{"formula": "H-terminated Ge(100)-(2×1) (one H per dimer atom)", "case": "surface Ge atom (bonded to H and 2 Ge, and to C of the adsorbate; 0.1 Å above the adsorbate-free surface's top heavy atom) beside reacted InMe3 (split into C2H6In (on Ge) and CH3 (on Ge)), θ = 0.78 nm⁻²", "xc": "r2SCAN ΔSCF on r2SCAN+rVV10 geometries", "remark": "its lab check passed, but had no case like this; a 3p hole stands in for the 3d one; other products may be lower", "core-level Ge 3d5/2 binding energy (from the vacuum level of the adsorbate-free surface, calibrated to one measured line) [eV]": 34.10, "core-level Ge 3d5/2 binding-energy shift (relative to the substrate's own line) [eV]": 0.44, "initial-state part of the Ge 3d5/2 shift (relative to the substrate's own line) [eV]": 0.05, "final-state (screening) part of the Ge 3d5/2 shift (relative to the substrate's own line) [eV]": 0.39}